Formula  Symmetry  System  Theory  Remark  Formation enthalpy [eV]
PtV2Te6  -  neutral Pt-on-V antisite in a sheet, 27-atom cell, from the pure elements  r2SCAN  -  0.09
Sn2AlBa3O9  P-3m1  neutral tin vacancy, 30-atom supercell, elemental reference states  PBEsol  -  10.59
PtCuAl2  Fm-3m  neutral Pt-on-Cu antisite, 32-atom cell, from the pure elements  HSE06  doubtful: it includes the strain energy of another functional's geometry  -1.30
ZrCo6Si4  P-6m2  neutral silicon vacancy (9-fold site), 33-atom supercell, elemental reference states  PET-OMat-S (machine-learned potential)  -  4.05